Calculations on the reaction N-H* + HfCpCl3 → N-Hf(C5H5)Cl2* + HCl (HfCpCl3 = trichloro(cyclopentadienyl)hafnium) on AlN(0001) slab in which three of every four top aluminum atoms carry NH2 and the fourth carries NH3 (A = 1.00 nm² per cell) with optB88-vdW//r²SCAN+rVV10 (remark: r2SCAN+rVV10 missed its lab check on barriers; the polar slab has an unscreened field) yield a transition-state energy relative to the adsorbed state of 1.09 eV and an ETS − E(separated reactants) of 0.33 eV.
Calculations on the reaction O-H* + O-Mg(C5H5)* → (O)2Mg* + CpH (later ligand exchange; following O-H* + MgCp2 → O-Mg(C5H5)* + CpH; the grafted Mg is bonded to one O and one OH of the surface) on amorphous InGaZnO4 with 6.9 OH/nm² (A = 1.16 nm² per surface cell) with HSE06-D3(BJ)//r²SCAN+rVV10 (remark: r2SCAN+rVV10 missed its lab check on barriers; may be largely strain; one patch of a glass that a learned potential made) yield an energy barrier of 0.78 eV, a reverse activation energy from the adsorbed products of 0.37 eV and an overall kinetic barrier for reaction and desorption (largest cumulative climb between any state and a later one) of 1.29 eV.
With HSE06-D3(BJ)//r²SCAN+rVV10, we obtain for the ligand transfer Cl* + CF3COOH → CF3COO* + HCl, which hands CF3COO to a top Cu atom (originally bonded to 3 Cl) on CuCl(110) (surface area of 1.60 nm² per cell) (remark: r2SCAN+rVV10 missed its lab check on barriers; no saddle was found; the ligand ends on another atom; the whole slab distorted, so it may not be the real surface) an intrinsic barrier from the adsorbed state of 1.50 eV.
With rev-vdW-DF2//r²SCAN+rVV10, we obtain for the etch step *In + *PH2 + HF(g) → *In-F + PH3(g) (HF turning PH2 into PH3; once the site has reacted with 1 HF) on InP(100)-(2×2), ending in P dimers with one H each (surface area of 1.39 nm² per cell) (remark: not checked against measurements; a spin crossing wasn't calculated) an intrinsic barrier from the adsorbed state of 0.52 eV and a transition-state energy vs. reactants at infinite separation of 0.00 eV.
Calculations on the etch step (*N)2(*NH)SiF + MeOH(g) → (*N)2SiF(OCH3)···*NH2 (MeOH adding across the Si-N back bond (to *NH)) on β-Si3N4(0001) with 6.0 × 10^14 cm⁻² NH2 and 6.0 × 10^14 cm⁻² NH (surface area of 1.50 nm² per cell) with HSE06-D3(BJ)//r²SCAN+rVV10 (remark: r2SCAN+rVV10 missed its lab check on barriers) yield an intrinsic barrier from the adsorbed state of 1.98 eV, a transition-state energy vs. reactants at infinite separation of 1.51 eV and an activation barrier in the reverse direction of 0.82 eV.
With ωB97M-V//r²SCAN+rVV10, we obtain for the reaction MeSH → SMe* + H* (by S-H scission; MeSH = methanethiol) on amorphous Al2O3 with 7.2 OH per nm² (1.11 nm² cell) (remark: r2SCAN+rVV10 missed its lab check on barriers; one patch of a glass that a learned potential made; the slab has a lower form) a transition-state energy relative to the adsorbed state of 0.96 eV and an ETS − E(separated reactants) of 0.17 eV.
With rev-vdW-DF2//r²SCAN+rVV10, we obtain for the reaction O-H* + Ru(EtCp)2 → O-Ru(EtCp)* + EtCpH (Ru(EtCp)2 = bis(ethylcyclopentadienyl)ruthenium) at a full inhibitor layer of aniline (bound by aniline + OH* → C6H6N* + H2O; 3.9 per nm²), less one molecule per cell, on amorphous Ta2O5 with 4.7 OH/nm² (A = 1.27 nm² per cell) (remark: not checked against measurements; crowded by its periodic images; from a constrained structure, not a true saddle; one patch of a glass that a learned potential made; the slab has a lower form) a transition-state energy relative to the adsorbed state of 1.11 eV.
Calculations on the etch step CHF3(g) → CHF2 (on 1 O) + F (on 2 In) (CHF3 breaking its C-F bond) on bare bixbyite In2O3(111) (1.78 nm² cell) with rev-vdW-DF2//r²SCAN+rVV10 (remark: not checked against measurements) yield a ΔE‡ relative to the adsorbed reactants of 1.70 eV, a relative TS energy (separated reactants = 0) of 1.24 eV, a backward activation energy Ea,b of 3.17 eV and a largest energy rise from any state to a later one on the reaction profile (overall barrier) of 1.70 eV.
Calculations on the reaction O-SiH3* + O3 → O-SiH2(OOOH)* (oxidant's insertion; following O-H* + SiH3(NiPr2) → O-SiH3* + HNiPr2; the grafted Si is bonded to one O of the surface) on OH-terminated α-cristobalite SiO2(101), 4.9 single SiOH/nm² (A = 1.63 nm² per surface cell) with r²SCAN+rVV10 (remark: not checked against measurements; one determinant describes ozone poorly) yield a forward reaction barrier from the adsorbed state of 0.29 eV, a saddle-point energy relative to the separated reactants of -0.02 eV, a ΔE‡_rev of 3.95 eV and a maximum uphill energy along the reaction pathway, from any state to any later one of 0.29 eV.
Calculations on the reaction O-H* + Ru(acac)2(CO)2 → O-Ru(acac)(CO)2* + Hacac (Ru(acac)2(CO)2 = bis(acetylacetonato)dicarbonylruthenium) on native oxide of tungsten, modeled as amorphous WO3 with 4.1 OH per nm² (A = 1.46 nm² per cell) with optB88-vdW//r²SCAN+rVV10 (remark: r2SCAN+rVV10 missed its lab check on barriers; a higher saddle may lie on the way; one patch of a glass that a learned potential made; the saddle covers only part of the step) yield a transition-state energy relative to the adsorbed state of 0.95 eV and an ETS − E(separated reactants) of -0.55 eV.
Calculations on the etch step (*Si)2SiF2 + H2O(g) → (*Si)SiF2(OH) + *SiH (H2O breaking the Si-Si back bond; once the site has reacted with 1 F2) on (111) surface of silicon with every outermost atom terminated by a single fluorine atom (simulation cell of 1.15 nm²) with HSE06-D3(BJ)//r²SCAN+rVV10 with a ωB97M-V cluster correction (remark: r2SCAN+rVV10 missed its lab check on barriers; a higher saddle may lie on the way; an adsorbed atom starts beneath the surface; the saddle covers only a later part of the step) yield a ΔE‡ relative to the adsorbed reactants of 0.94 eV, a relative TS energy (separated reactants = 0) of 0.62 eV and a largest energy rise from any state to a later one on the reaction profile (overall barrier) of 0.94 eV.
Calculations on the reaction BuSH → C4H9S* + H* (by C-H scission; BuSH = butanethiol) on clean (001) surface of C54-type TiSi2 (A = 1.57 nm² per cell) with r²SCAN+rVV10 (remark: this method missed its lab check on barriers; other bonds change too; the slab has a lower form) yield a transition-state energy relative to the adsorbed state of 1.04 eV and an ETS − E(separated reactants) of -0.39 eV.
Calculations on the reaction PH2C(CH3)3(g) → PHC(CH3)3* + H* (dissociative adsorption) at two bonded surface atoms (bare Ge and bare Ge) on otherwise H-covered Ge(110) (1.36 nm² cell) with HSE06-D3(BJ)//r²SCAN+rVV10 with a ωB97M-V cluster correction (remark: r2SCAN+rVV10 missed its lab check on barriers) yield a forward reaction barrier from the adsorbed state of 1.37 eV, a saddle-point energy relative to the separated reactants of -0.06 eV and a ΔE‡_rev of 1.43 eV.
Calculations on the reaction Hf(NEtMe)4 → C12H31HfN4* + H* (by C-H scission, on the surface's metal atoms; Hf(NEtMe)4 = tetrakis(ethylmethylamido)hafnium) on Ru(0001) + (2×2)-O_hcp at θ = 1/4 (A = 1.01 nm² per cell) with r²SCAN+rVV10 (remark: this method missed its lab check on barriers; crowded by its periodic images) yield a transition-state energy relative to the adsorbed state of 0.39 eV and an ETS − E(separated reactants) of -2.73 eV.
With r²SCAN+rVV10, we obtain for the etch step *SnF + *O + HF(g) + HF(g) → *SnF-F + *O-H + HF(g) (HF splitting its H-F bond over SnF and O, with a second HF as the proton's relay) on fluorinated rutile SnO2(110), with 4.7 terminal F and 4.7 bridging F per nm² (simulation cell of 1.29 nm²) (remark: not checked against measurements; a higher saddle may lie on the way; sensitive to the slab's thickness; the saddle covers only a later part of the step) a ΔE‡ relative to the adsorbed reactants of 1.36 eV and a relative TS energy (separated reactants = 0) of 0.37 eV.
Calculations on the reaction SiH2Cl2(g) → SiHCl2* + H* (dissociative adsorption) at the two atoms of one dimer (bare Si and bare Si) on clean Si(001)-(2×1) with a single substitutional P in the top layer, at the nearest equivalent site not directly bonded to the reaction site (A = 2.36 nm² per surface cell) with rev-vdW-DF2//r²SCAN+rVV10 (remark: r2SCAN+rVV10 missed its lab check on barriers) yield a forward reaction barrier from the adsorbed state of 0.34 eV, a saddle-point energy relative to the separated reactants of -0.13 eV, a ΔE‡_rev of 2.09 eV and a maximum uphill energy along the reaction pathway, from any state to any later one of 0.34 eV.
With rev-vdW-DF2 on r²SCAN+rVV10 geometries, we obtain for the reaction B-C + H2 → B-H + H-C of one molecule with one B-C bond in amorphous SiBCN with 8% H (modelled as Si28B24N54C8H10) (at the bond with the lowest transition state found) (remark: barely checked against measurements; the glass is a bond-switching model; this glass's gap and easiest reactions may be those of defects; probably about 0.2 eV too low, to judge by coupled cluster on molecules) an activation energy Ea from the lowest-energy pre-reaction state at the bond of 0.73 eV.
Calculations on the reaction Ru(EtCp)2 → Ru(EtCp)* + EtCp* (Ru(EtCp)2 = bis(ethylcyclopentadienyl)ruthenium) on hydroxylated m-ZrO2(-111) with 4.5 bridging OH/nm² (A = 1.33 nm² per cell) with rev-vdW-DF2//r²SCAN+rVV10 (remark: r2SCAN+rVV10 missed its lab check on barriers; the saddle may be that of another motion) yield a transition-state energy relative to the adsorbed state of 2.47 eV and an ETS − E(separated reactants) of 1.60 eV.
With RPBE//r²SCAN+rVV10, we obtain for the reaction SiH2(g) + Cl* → SiH2Cl* (insertion in a surface bond) at a surface Ge atom next to Ge on Cl-covered Si(001)-2×1 (2.36 nm² cell) (remark: not checked against measurements; a lower path may exist) a forward reaction barrier from the adsorbed state of 0.03 eV and a ΔE‡_rev of 1.64 eV.
With r²SCAN+rVV10, we obtain for the reaction O-H* + Hf(NMe2)4 → O-Hf(NMe2)3* + HNMe2 (first ligand exchange) on GaN(0001), with OH on three in four of the top Ga atoms and H2O on the rest (A = 1.05 nm² per surface cell) (remark: this method missed its lab check on barriers; a barrierless path may exist; a lower path may exist; the polar slab has an unscreened field) a forward reaction barrier from the adsorbed state of 0.38 eV and a saddle-point energy relative to the separated reactants of -0.79 eV.
With optB88-vdW//r²SCAN+rVV10, we obtain for the reaction OH* + Hacac → acac* + H2O (Hacac = acetylacetone (enol)) on Cu2O(100) with a bridging OH density of 5.6 nm⁻², as a model of the native oxide on Cu (A = 1.43 nm² per cell) (remark: r2SCAN+rVV10 missed its lab check on barriers) a transition-state energy relative to the adsorbed state of 0.81 eV and an ETS − E(separated reactants) of -0.11 eV.
Calculations on the reaction MoO2Cl2 → MoOCl2* + O* on bare TiC(100) (1.21 nm² cell) with RPBE//r²SCAN+rVV10 (remark: r2SCAN+rVV10 missed its lab check on barriers; a higher saddle may lie on the way) yield a transition-state energy relative to the adsorbed state of 1.52 eV and an ETS − E(separated reactants) of 0.08 eV.
With r²SCAN+rVV10, we obtain for the reaction H* + H* → H2(g) (recombinative desorption) at neighbouring atoms of two dimers in one row (Si-H and Si-H) on H-covered Si(001)-2×1, with one Sn atom as the first atom's partner in its dimer (2.36 nm² cell) (remark: this method missed its lab check on barriers) an energy barrier of 2.35 eV, a reverse activation energy from the adsorbed products of 0.07 eV and an overall kinetic barrier for reaction and desorption (largest cumulative climb between any state and a later one) of 2.35 eV.
Calculations on the reaction Zn(CH3)2(g) → ZnCH3* + CH3* (dissociative adsorption; ZnCH3 goes to the Ga atom and CH3 to the As atom) at the two atoms of one dimer (bare Ga and bare As) on bare GaAs(001)-c(4×4)α (the block's central dimer, A_cell = 1.28 nm²) with RPBE//r²SCAN+rVV10 (remark: r2SCAN+rVV10 missed its lab check on barriers; a barrierless path may exist; a lower path may exist) yield a forward reaction barrier from the adsorbed state of 0.80 eV, a saddle-point energy relative to the separated reactants of 1.18 eV, a reverse barrier height with respect to an intermediate of 1.49 eV and a maximum uphill energy along the reaction pathway, from any state to any later one of 1.18 eV.